Computed values

Mg6Ga5Al in Immm, #71 by r2SCAN -> abs. cross section per particle volume (small sphere in water, 400–700 nm) 7.7 μm²/μm³, abs. cross section per particle volume (small sphere in water, 700–1350 nm) 2.4 μm²/μm³
MgNiSn in F-43m by r2SCAN -> abs. cross section per particle volume (small sphere in water, 400–700 nm) 27 μm²/μm³, abs. cross section per particle volume (small sphere in water, 700–1350 nm) 5.1 μm²/μm³
Au3In2Sn2 in C2/m, #12 by r2SCAN -> abs. cross section per particle volume (small sphere in water, 400–700 nm) 11 μm²/μm³, abs. cross section per particle volume (small sphere in water, 700–1350 nm) 2.5 μm²/μm³
Mg4Pd2In3 in C2/m, #12 by r2SCAN -> abs. cross section per particle volume (small sphere in water, 400–700 nm) 15 μm²/μm³, abs. cross section per particle volume (small sphere in water, 700–1350 nm) 4.0 μm²/μm³